{"formula": "gaseous 1-dimethylamino-2-propanol (Hdmap)", "case": "N atom (bonded to 3 C), isolated molecule", "xc": "RPBE ΔSCF on r²SCAN+rVV10 geometries", "core-level N 1s binding energy (from the vacuum level, calibrated to one measured line) [eV]": 404.91, "core-level N 1s binding-energy shift (relative to N bonded to 3 H in gaseous NH3) [eV]": -0.61}
{"formula": "Hf0.5Zr0.5O2 in the tetragonal P42/nmc structure with Sm replacing 12.5% of the cations, charge-balanced by vacancies on 3.12% of the O sites", "case": "stress-free, one quasi-random Hf14Zr14Sm4O62 cell", "xc": "DFT-LDA", "remark": "the same calculation in r2SCAN+rVV10 missed its lab check; the tetragonal cell is distorted, and is tetragonal only on average; nearer to cubic than to tetragonal", "mean static permittivity (at fixed strain)": 28.7, "lowest principal static permittivity (at fixed strain)": 25.5, "middle principal static permittivity (at fixed strain)": 29.4, "highest principal static permittivity (at fixed strain)": 31.4}
{"formula": "Sc-doped wurtzite AlN with Sc on 8.33% of cation sites", "case": "stress-free, one quasi-random Al44Sc4N48 cell", "xc": "r²SCAN+rVV10", "volume per cation site [Å³]": 21.31, "c/a ratio": 1.587, "mean internal parameter u": 0.3842}
{"formula": "reaction cyclo[C(CCH3)CCHCHCH]* → cyclo[CCCHCHCH]* + CH3C* on Si-terminated CoSi2(111)", "xc": "RPBE//rev-vdW-DF2", "remark": "not checked against measurements", "reaction energy (each species adsorbed separately) [eV]": 0.74}
{"formula": "adsorbed AlH(N(CH3)2)2 on RhAl(110) (Al/Rh termination)", "xc": "RPBE//rev-vdW-DF2", "remark": "the same calculation in rev-vdW-DF2 missed its lab check on binding energies", "harmonic free energy of adsorption at 10 Pa (200 °C) [eV]": -0.32, "harmonic free energy of adsorption at 10 Pa (300 °C) [eV]": -0.01, "harmonic free energy of adsorption at 10 Pa (400 °C) [eV]": 0.29}
{"formula": "clean 2×1-reconstructed Si(001) surface containing rebonded SB steps", "case": "reaction Ge2H6(g) → Ge2H5* + H* (dissociative adsorption) at two neighbouring rebonded atoms at a step's foot (bare Si and bare Si), 4.73 nm² cell", "xc": "r²SCAN+rVV10", "remark": "other bonds change too; the steps were kept buckled, though a level form with spins is lower in some methods", "zero-point correction to the activation barrier (from the adsorbed state) [eV]": -0.09, "zero-point correction to the adsorption energy before reaction [eV]": 0.01}
{"formula": "Al(C2H5)3 adsorbed on Al-terminated θ-CuAl2(001) precovered with 2.2 acac per nm²", "case": "1.83 nm² cell, acac: acetylacetonate", "xc": "r²SCAN+rVV10//rev-vdW-DF2", "remark": "the same calculation in rev-vdW-DF2 missed its lab check on clean surfaces; the surface itself rearranges; the layer rearranges into a higher form than its reference, and a lower one may exist; the layer has a lower arrangement that the search missed", "adsorption energy (negative if bound) [eV]": -0.90}
{"formula": "amorphous In-Zn oxide (In:Zn = 5:1)", "case": "O atom (bonded to 4 In; 3.48 Å from the defect) at interstitial H (charge -1; as a hydroxyl; nearest metals In at 2.5 Å, In at 2.6 Å, In at 2.6 Å, In at 2.7 Å and In at 3.0 Å)", "xc": "r2SCAN meta-GGA", "remark": "such values missed their lab check; a learned potential made the glass; it may ionize in a larger cell; metals trap two of the electrons, and in HSE06 such forms are almost never as stable as charge +1; includes a lasting rearrangement of the glass", "quadrupole coupling C_Q of ¹⁷O [MHz]": -1.81, "field-gradient asymmetry η": 0.55}
{"formula": "dissociation of gaseous Sb(SiH3)3⁻ into Sb(SiH3)2⁻ and SiH3", "xc": "ωB97M-V//ωB97X-D3(BJ)", "remark": "not checked against measurements", "dissociation energy at 0 K [eV]": 0.75}
{"formula": "Ba-substituted polar orthorhombic ZrO2 with Ba on 3.12% of cation sites and 1.56% of the O sites vacant to compensate it", "case": "clamped to the polar phase's (111) plane at 0% biaxial strain, in its own lowest orientation, one quasi-random Zr31BaO63 cell", "xc": "r²SCAN+rVV10", "remark": "not checked against measurements", "energy relative to the polar Pca21 film [meV per formula unit]": 0.0}
{"formula": "O interstitial in amorphous In-Ga-Zn-O (In:Ga:Zn = 1:3:6)", "case": "at a site where it rests at charge 0 as a peroxide ion, with O bonded to Ga at 1.93 Å, Ga at 1.95 Å, and O bonded to Zn at 1.97 Å, Zn at 2.05 Å", "xc": "r2SCAN meta-GGA", "remark": "a learned potential made the glass; not checked against measurements, and a related check on crystals missed; a single hole may be bound too weakly; one site in one model; includes a lasting rearrangement of the glass", "transition level below conduction band (0/-1) [eV]": 1.06, "transition level below conduction band (-1/-2) [eV]": 0.94, "transition level above valence band (0/-1) [eV]": 0.62, "transition level above valence band (-1/-2) [eV]": 0.73}
{"formula": "the gas-phase dissociative ionization e⁻ + TaCl2(OH) → TaCl2 + OH⁺ + 2 e⁻", "xc": "CCSD(T)//ωB97X-D3(BJ)", "remark": "not checked against measurements; a ground state's spin is unsure", "thermochemical threshold energy at 0 K [eV]": 18.36}
{"formula": "polar orthorhombic (Pca2_1) HfO2, Zr on 50% of cation sites, dopants filling adjacent cation planes in turn, planes normal to the polar phase's c axis", "case": "stress-free, Hf16Zr16O64 cell", "xc": "r2SCAN meta-GGA", "lattice constant a [Å]": 5.267, "lattice constant b [Å]": 5.050, "lattice constant c [Å]": 5.079}
{"formula": "NH3 adsorbed on fluorinated rutile SnO2(110), with 4.7 terminal F and 4.7 bridging F per nm²", "case": "coverage 0.78 per nm², intact", "xc": "ωB97M-V//r²SCAN+rVV10", "remark": "not checked against measurements; depends on the slab's thickness", "adsorption energy (negative if bound) [eV]": -1.21}
{"formula": "single Cr atom on freestanding pristine monolayer 1T-TiS2", "xc": "RPBE on r²SCAN+rVV10 geometries", "remark": "the same calculation in r2SCAN+rVV10 missed its lab check", "binding energy (at its deepest site, against the free atom, positive if bound) [eV]": 2.90, "energy relative to the free atom (at the transition state for passing through) [eV]": -1.05}
{"formula": "pair of bare Mo(110) and, as its reference, amorphous SiO2 with 4.1 OH/nm²", "case": "initial uptake of MoCl5 after the inhibitor pyridine (100 Pa; a layer with a one-molecule gap in each cell wherever it stays), precursor at 10 Pa", "xc": "transition-state theory on optB88-vdW//r²SCAN+rVV10 (no better than guessing on published processes)", "remark": "r2SCAN+rVV10 missed its lab check on sticking probabilities; first steps on ideal surfaces, not a film's selectivity; one patch of a glass that a learned potential made; the slab has a lower form; this approach missed its lab check on selectivity; uptake on Mo(110) may be too high; uptake on SiO2 may be too low", "log10 of the uptake rate on Mo(110) over that on SiO2 (250 °C)": 0.0, "log10 of the uptake rate on Mo(110) over that on SiO2 (400 °C)": 0.3}
{"formula": "glassy SiO2", "case": "one H2 molecule, at one cell's bottleneck, in a ring of 7 Si and 7 O atoms, centred 2.05 Å from the nearest atom of the undisturbed glass, closest contact H to O 2.40 Å, at the transition state", "xc": "r²SCAN+rVV10", "remark": "a learned potential made the glass", "Bader charge of the molecule [e]": 0.00, "bond length in the molecule [Å]": 0.741, "largest displacement of an atom of the glass [Å]": 0.47, "strain energy of the glass [eV]": 0.16}
{"formula": "ordered Hf0.5Zr0.5O2", "sg": "No. 7", "case": "Al_Hf, polar orthorhombic phase, Hf and Zr in alternate (001) planes, charge +1, spin 1, about C1 symmetry, nucleus: O with 1 Al at 1.88 Å and 2 Zr at 2.06 to 2.22 Å, 2.61 Å from the atom with the most spin", "xc": "r²SCAN on HSE06 geometries", "remark": "a lower, rearranged state exists", "net spin on the atom (in its Voronoi cell) [electrons]": 0.078}
{"formula": "tetragonal La:ZrO2 (space group P42/nmc) with 12.5% La on the cation sublattice, 3.12% compensating vacancies on the O sublattice and sequential dopant filling of adjacent cation layers perpendicular to the polar phase's c axis", "case": "stress-free, Zr28La4O62 cell", "xc": "r²SCAN+rVV10", "remark": "not checked against measurements; the tetragonal cell is distorted, and is tetragonal only on average", "mean optical permittivity": 4.98}
{"formula": "1,3-butadiene adsorbed on bare Cu(111)", "case": "coverage 1.14 per nm², intact", "xc": "r²SCAN+rVV10", "shortest bond from adsorbate C to surface Cu [Å]": 2.16, "largest change in C-C bond length on adsorption [Å]": 0.059}
{"formula": "zinc-blende SiGe", "sg": "F-43m", "case": "Ga on Si's site next to a vacancy of Si, an ordered alloy, net spin 0 μB at charge -1 and 1 μB at charge -2", "xc": "DD-r²SCAN", "remark": "the same atoms are lower as another defect; the spin is unsure; the pair isn't bound at some charges; such values missed their lab check", "vertical emission energy if radiative (electron capture at charge -1) [eV]": 0.35, "vertical photoionization energy (electron release from charge -2) [eV]": 0.54, "vertical emission energy if radiative (hole capture at charge -2) [eV]": 0.56, "vertical photoionization energy (hole release from charge -1) [eV]": 0.75}
{"formula": "ZnInGaO4", "sg": "R3m", "case": "Na on In's site, ordered model, charge -2, no free-carrier scattering, 1e20 defects/cm³, averaged over directions", "xc": "r²SCAN + T-matrix and Boltzmann transport", "remark": "this method missed its lab check on dopants that give free carriers; the defect's scattering is probably a little low; the change in the bonds probably reaches beyond the atoms calculated; the real, disordered material conducts heat much less well; probably a little high, from the phonon mesh", "reduction of the lattice thermal conductivity at 300 K [%]": 15, "added thermal resistivity at 300 K [m K/kW]": 7.1}
{"formula": "gas-phase reaction Mg(NEtMe)2 → MgH(NEtMe) + MeN=CHMe", "xc": "ωB97M-V//PBE0-D3(BJ)", "remark": "not checked against measurements", "reaction enthalpy at 298 K [kJ/mol]": 119.0, "Gibbs energy of reaction at 298 K and 1 bar [kJ/mol]": 67, "Gibbs energy of reaction at 500 K and 1 bar [kJ/mol]": 28, "Gibbs energy of reaction at 700 K and 1 bar [kJ/mol]": -11}
{"formula": "monoclinic hafnium(IV) oxide", "case": "Sn_Hf, charge -1, spin 1/2, about C1 symmetry, nucleus: O with 3 Hf at 2.11 to 2.20 Å and 1 Sn at 2.37 Å, 2.37 Å from the atom with the most spin", "xc": "HSE06 hybrid DFT", "remark": "this charge is never the stable one", "principal ¹⁷O hyperfine value (smallest in size) [MHz]": -43.8, "principal ¹⁷O hyperfine value (middle in size) [MHz]": -44.0, "principal ¹⁷O hyperfine value (largest in size) [MHz]": -66.5, "core-polarization part of the isotropic ¹⁷O hyperfine coupling [MHz]": 5.35}